Task: estimate the r2SCAN result for YHf<sub>2</sub>Pd<sub>9</sub> in P4/mmm.
Answer: spectral reflectance R(λ) at 450 nm 63 %, spectral reflectance R(λ) at 550 nm 60 %, spectral reflectance R(λ) at 633 nm 56 % and spectral reflectance R(λ) at 650 nm 55 %

Task: estimate the r2SCAN+U result for K2NaNiF6 in I4/mmm.
Answer: potassium electric field gradient (V<sub>zz</sub>) -0.43 ×10²¹ V/m², EFG asymmetry parameter η at the K site 0.00, absolute value of the nuclear quadrupole coupling constant of potassium 0.621 MHz, position of the highest-frequency peak in the potassium NQR spectrum 0.311 MHz, sodium electric field gradient (V<sub>zz</sub>) 0.60 ×10²¹ V/m² and EFG asymmetry parameter η at the Na site 0.00

Task: estimate the r2SCAN result for Ba2ScRuO6 in Fm-3m.
Answer: modulus of rigidity 99.2 GPa, Young's modulus E 247 GPa, ν 0.24, mass density 6.37 g cm⁻³, bulk modulus 161 GPa and universal anisotropic index 0.01

Task: estimate the r2SCAN result for Tl<sub>2</sub>NiPd<sub>3</sub>Se<sub>6</sub> in P-3m1.
Answer: m<sub>e</sub>* in the ab plane 0.35 m0 and electron effective mass along the c axis 0.24 m0

Q: What does r2SCAN give for Cs<sub>2</sub>CdP<sub>2</sub>O<sub>7</sub> in Pnma?
A: The calculated minimum direct energy gap is 4.18 eV.

Task: estimate the r2SCAN+rVV10 result for La<sub>8</sub>As<sub>4</sub>PSe<sub>3</sub> in R-3m (remark: metallic, and in good metals electrons carry most of the heat).
Answer: bulk/shear modulus ratio 1.71, longitudinal speed of sound 4.67 km/s, transverse elastic wave velocity v<sub>t</sub> 2.68 km/s, mean sound velocity v<sub>m</sub> 2.97 km/s, θ<sub>D</sub> 289 K and amorphous limit of the lattice thermal conductivity 0.60 W/mK

Q: What does r2SCAN give for CaLaNi10 in Pmmm?
A: The ΔE<sub>f</sub> is -0.16 eV/atom.

Q: What does r2SCAN+rVV10 give for LaMg2Bi2 in P-3m1?
A: The La 5d electron count per atom (filled states) is 2.3, the DOS-weighted average of E − E<sub>F</sub> over occupied La 5d states is -2.59 eV, the La 4f electron count per atom (filled states) is 0.2, the DOS-weighted average of E − E<sub>F</sub> over occupied La 4f states is -1.96 eV, the Bi 6s electron count per atom (filled states) is 1.7 and the DOS-weighted average of E − E<sub>F</sub> over occupied Bi 6s states is -11.85 eV.

Q: What does r2SCAN + spin-orbit coupling give for WMo<sub>2</sub>S<sub>6</sub> in P-6m2?
A: The spin splitting of the valence band is 0.00 meV and the spin-orbit-induced spin splitting in the conduction band is 3 meV.

Task: estimate the r2SCAN+rVV10 result for LaAuSnTe<sub>3</sub> in P2<sub>1</sub>/m.
Answer: conduction-band effective mass along b 0.24 m0, electron m* at 7° relative to the a axis 0.26 m0 and electron m* at 7° relative to the a–b plane normal 0.59 m0

Q: What does r2SCAN+U+rVV10 give for RbCdNiCl<sub>6</sub> in C2?
A: The rubidium electric field gradient (V<sub>zz</sub>) is -3.33 ×10²¹ V/m², the EFG asymmetry parameter η at the Rb site is 0.01, the absolute value of the nuclear quadrupole coupling constant of rubidium is 10.8 MHz, the position of the highest-frequency peak in the rubidium NQR spectrum is 5.38 MHz, the cadmium electric field gradient (V<sub>zz</sub>) is -5.00 ×10²¹ V/m² and the EFG asymmetry parameter η at the Cd site is 0.92.

Task: estimate the r2SCAN result for BaCeN2 in P63/mmc.
Answer: bulk/shear modulus ratio 2.60, longitudinal speed of sound 5.00 km/s, transverse elastic wave velocity v<sub>t</sub> 2.52 km/s, mean sound velocity v<sub>m</sub> 2.82 km/s, θ<sub>D</sub> 318 K and amorphous limit of the lattice thermal conductivity 0.80 W/mK